At the vdW-DF3-opt2 level, K2Ag2Cd2Se3S (P1) (remark: doubtful: it includes the strain energy of another functional's geometry) shows an energy of mixing from KAgCdSe2 and KAgCdS2 in the P2/c structure of 1.307 meV/atom. At the r2SCAN+D4 level, KAgCdSeS (P-1) (remark: doubtful: it includes the strain energy of another functional's geometry) shows an energy of mixing from KAgCdSe2 and KAgCdS2 in the P2/c structure of -0.47 meV/atom.